A (110)-oriented surface of skutterudite BaPt4Ge12 (2 Ge termination above Pt2Ge2) was studied in r²SCAN, where its vacuum work function equals 4.60 eV. Within r²SCAN, a chemically disordered alloy of Cu0.492Al0.508 [Fm-3m, No. 225] is found to have an alloy formation energy relative to the end members of -104.4 meV/atom, a ΔH_mix/[x(1 − x)] of -0.418 eV per shared site, a density of 5.61 g/cc and a deviation from Vegard's law, (V − V_Vegard)/V_Vegard of -2.0 %. A (101)-oriented surface of MgPd4Cu3 [P4/mmm, No. 123] (a half-occupied layer of Pd termination above MgCu, 2 Pd and 2 Cu and, on the other side, a half-occupied layer of Pd termination above 2 Cu, 2 Pd and MgCu) was studied in r²SCAN, where its mean E_surf equals 1.83 J m⁻² and its directionally averaged mean tensile surface stress f equals 1.3 N/m. Within HSE, a fluorine-for-oxygen substitution (FO) in C15H13ClN2O2S [P-1, No. 2] (2i position, fractional coordinates 0.43, 0.43, 0.11) is found to have a (+/0) level relative to the valence band maximum of 0.99 eV and a donor ionization energy (+/0) of 2.07 eV. FeS [Cmme] was studied in r2SCAN+rVV10, where its E_exf per unit area equals 20.7 meV Å⁻², its E_exf equals 76 meV/atom, its ionisation energy I of the free-standing layer equals 5.23 eV, its monolayer electron affinity equals 4.54 eV and its geometric thickness of one layer (without vdW radii) equals 2.54 Å. Within r2SCAN+rVV10 with HSE06 band edges, a selenium-for-chlorine substitution (SeCl) in C13H11ClCuN3 [Cmc21, No. 36] (remark: further charges may be stable) is found to have an acceptor ionization energy (0/-) of 1.76 eV and a (0/-) level's depth below the conduction band minimum of 0.71 eV. A chemically disordered alloy of AgAlS1.25Se0.75 [I-42d, No. 122] was studied in r²SCAN, where its alloy formation energy relative to the end members equals 5.2 meV/atom, its ΔH_mix/[x(1 − x)] equals 0.044 eV per shared site, its density equals 4.34 g/cc and its deviation from Vegard's law, (V − V_Vegard)/V_Vegard equals -0.2 %. A magnesium-for-antimony substitution (MgSb) in Sb2(SO4)3 [P21/c, No. 14] (4e site at (0.35, 0.06, 0.78), most favorable growth conditions for the defect) was studied in r2SCAN with HSE06 band edges (remark: further charges may be stable), where its formation energy ΔE_f with the Fermi level at the center of the bandgap equals -0.04 eV. A (100)-oriented surface of Ca2Zn3Ga4Ge [P-4m2, No. 115] (CaZn2Ga2 termination above CaZnGa2Ge) was studied in r²SCAN, where its vacuum work function equals 3.91 eV. Migration of the tungsten interstitial in bixbyite In2O3 (q=+6) was studied in RPA+ on HSE06's orbitals (remark: r2SCAN's barrier changed by -1.14 eV from the smaller supercell to the larger, so it may not be converged in the cell's size; In r2SCAN a form with the displaced host atom further from the guest, or the host further rearranged, lies up to 1.2 eV below the lowest compact form; r2SCAN's value in the smaller cell, where this and the later corrections are taken, differs from the larger cell's by 1.14 eV; this method missed its lab check), where its 3D migration barrier equals 1.97 eV. Within r²SCAN, the (110) surface of CaAgO2 [Cmme] (ending in half a plane of CaAg over 2 O) is found to have a surface formation energy of 1.32 J m⁻². A (001)-oriented surface of Bi4Nb2O11 [P-1, No. 2] (a half-occupied layer of O termination above O) was studied in r²SCAN, where its surface formation energy equals 0.40 J m⁻².